Compound  Symmetry  System  Theory  Remark  Lattice thermal conductivity at room temperature for a defect concentration of 1 × 10¹⁷ cm⁻³ [W m-1 K-1]  Phonon thermal conductivity at room temperature and a defect density of 1 × 10¹⁸ cm⁻³ [W m-1 K-1]  κ_L at room temperature with 1 × 10¹⁹ defects/cm³ [W m-1 K-1]  Lattice thermal conductivity at room temperature for a defect concentration of 1 × 10²⁰ cm⁻³ [W m-1 K-1]
3C-SiC  F-43m  Sc on C's site, charge +1, Sc relaxed off the site, like an interstitial beside a vacancy, no free-carrier scattering  r2SCAN + T-matrix and Boltzmann transport  this method missed its lab check on dopants that give free carriers; the defect's scattering is probably a little low; may not be converged in the phonon mesh  503  483  375  197